We ran GGA-PBE on tetragonal HfZr₃Se₈ (I4̄2m, #121) and found that its volume is 24.4 Å³ per atom.

We ran r²SCAN on SrY2Ta2O9 (I4/mmm) (at 4 GPa) and found that its lattice constant a is 3.893 Å, its lattice constant c is 24.14 Å, its density is 7.003 g/cm³, its mean distance to the nearest neighbour is 2.069 Å and its mean distance from the Y site to its 4 nearest neighbours is 2.211 Å.